With r2SCAN meta-GGA, we obtain for a Sc$_{2}$Ti$_{2}$N$_{3}$(10$\bar{1}$7) slab in R$\bar{3}$m a vacuum work function of 3.19 eV.
Calculations on a Ni$_{2}$Co$_{3}$O$_{8}$(100) slab in C2/m with r2SCAN meta-GGA yield a vacuum work function of 5.63 eV.
With r2SCAN+rVV10, we obtain for a Sc$_{3}$Ir$_{5}$Si$_{2}$(111) slab in P4/mbm a vacuum work function of 4.28 eV.
With r2SCAN+rVV10, we obtain for a GeSiTe$_{3}$(0001) slab in P$\bar{3}$1m a vacuum work function of 5.10 eV.
Calculations on a K$_{6}$PdSn$_{2}$(01$\bar{1}$2) slab in R$\bar{3}$m with r2SCAN meta-GGA yield a vacuum work function of 1.92 eV.
With r2SCAN meta-GGA, we obtain for an Y$_{2}$Rh$_{3}$Ge(01$\bar{1}$2) slab in R$\bar{3}$m a vacuum work function of 3.66 eV.
Calculations on the (11-26) surface of ErLu2Fe9 in R-3m with r2SCAN meta-GGA yield a vacuum work function of 3.70 eV.
With r2SCAN meta-GGA, we obtain for the (110) surface of NiPdSi2 in P21/m (no spin) a vacuum work function of 4.65 eV.
With r2SCAN meta-GGA, we obtain for a Nd$_{2}$Co$_{3}$Al$_{9}$(100) slab in Cmcm (no spin) a vacuum work function of 3.72 eV.
With RPBE, we obtain for an AgIn(001) slab in Pnma a vacuum work function of 3.78 eV.
Calculations on an UPt(111) slab in Cmcm with r2SCAN meta-GGA yield a vacuum work function of 3.28 eV.
Calculations on the (001) surface of LaNiGa2 in Cmmm (no spin) with r2SCAN meta-GGA yield a vacuum work function of 2.91 eV.
With r2SCAN meta-GGA, we obtain for the (111) surface of BaPd2Zn2 in Fddd a vacuum work function of 2.39 eV.
Calculations on an Y$_{2}$Sc$_{3}$Pd$_{4}$Si$_{6}$(141) slab in Immm with r2SCAN meta-GGA yield a vacuum work function of 3.79 eV.
Calculations on the (023) surface of Zr4GaC2 in Cmcm with r2SCAN+rVV10 yield a vacuum work function of 3.63 eV.
With r2SCAN meta-GGA, we obtain for a Ca$_{2}$Pd$_{4}$As$_{3}$(10$\bar{1}$0) slab in P$\bar{6}$2m a vacuum work function of 3.56 eV.
Calculations on a Hg$_{4}$In$_{5}$Se(10$\bar{2}$) slab in R$\bar{3}$m with r2SCAN+rVV10 yield a vacuum work function of 4.07 eV.
Experimentally, VN (Fm-3m) has a work function of 3.56 eV. With r2SCAN meta-GGA, we obtain for a delta-VN(100) slab a vacuum work function of 3.57 eV.
Calculations on a ScNiGe(201) slab in Pnma (no spin) with r2SCAN meta-GGA yield a vacuum work function of 3.78 eV.
With r2SCAN meta-GGA, we obtain for a RbPt$_{4}$Si$_{4}$(130) slab in I4/m a vacuum work function of 3.69 eV.
With r2SCAN meta-GGA, we obtain for the (20-21) surface of BaPd2Au3 in P6/mmm a vacuum work function of 3.76 eV.
Calculations on a NbW$_{7}$(312) slab in P4/mmm with r2SCAN meta-GGA yield a vacuum work function of 4.21 eV.
Calculations on a Ba$_{3}$Pd$_{2}$Cu(101) slab in Pnma with r2SCAN+rVV10 yield a vacuum work function of 2.41 eV.
Calculations on the (40-3) surface of Y2BC in C2/m with vdW-DF3-opt2 yield a vacuum work function of 3.28 eV.
Calculations on a Mg$_{2}$Rh$_{3}$Zn(110) slab in Cmmm with r2SCAN meta-GGA yield a vacuum work function of 4.02 eV.
With r2SCAN meta-GGA, we obtain for a PrHf$_{4}$N$_{6}$(130) slab in Cmcm a vacuum work function of 1.91 eV.
Calculations on the (201) surface of Sc3Ge2 in P4/mbm with r2SCAN meta-GGA yield a vacuum work function of 3.78 eV.
Calculations on an Y$_{2}$ZrN$_{3}$(10$\bar{1}$2) slab in P$\bar{3}$m1 with r2SCAN meta-GGA yield a vacuum work function of 1.74 eV.
With r2SCAN meta-GGA, we obtain for an Y$_{2}$Cu$_{17}$(10$\bar{1}$1) slab in R$\bar{3}$m a vacuum work function of 3.99 eV.
Calculations on a Hf$_{2}$N(111) slab in P4$_{2}$/mnm with GGA-PBEsol yield a vacuum work function of 4.07 eV.
With r2SCAN meta-GGA, we obtain for a Fe$_{8}$Ga(22$\bar{4}$3) slab in R$\bar{3}$ a vacuum work function of 3.75 eV.
With r2SCAN meta-GGA, we obtain for the (010) surface of LiAg4Sb in Cmmm a vacuum work function of 3.82 eV.